formula & space group & case & method & work function φ [eV] \\
\hline
YReB$_{4}$ & Pbam & (110) surface plane & r2SCAN+rVV10 & 3.91 \\